Calculated properties

- β-yttrium fluoride, P interstitial: G₀W₀@r2SCAN + r2SCAN relaxation energies (remark: a lower state may be missing; the carriers may be the host's own; a charge may not be stable; the host's gap may be too narrow; not converged with the cell's size; not checked against measurements) (3-/4-) charge transition level above the VBM 11.22 eV
- Ga7AlAs8 (gallium aluminum arsenide) (F-43m), Li-on-Ga substitution, site 24g of an ordered alloy, 4 As neighbours, ⟨d⟩ = 2.46 Å: r2SCAN with HSE06 band edges + a hydrogenic model with r2SCAN's band mass (remark: spin-orbit coupling matters here, and is left out) (0/-) charge transition level above the VBM 0.04 eV, (0/-) charge transition level below the CBM 1.45 eV, (-/2-) charge transition level above the VBM 0.14 eV, (-/2-) charge transition level below the CBM 1.34 eV
- BN (F-43m), S on N's site next to S on N's site, in its lowest form at each charge: HSE06 (remark: the pair may not be bound; not checked against measurements) (2+/0) charge transition level above the VBM 5.21 eV, shift per unit pressure of the (+2/0) defect level measured from the valence band edge, ET − EV 8 meV/GPa, ∂(E_CBM − ε(+2/0))/∂P -5 meV/GPa
- gallium nitride, complex of a Li-on-Ga substitution and a S-on-N substitution, net magnetization 2 μB (q = +1), 1 μB (q = 0): HSE06 (+/0) charge transition level above the VBM 0.35 eV, (+/0) charge transition level below the CBM 2.86 eV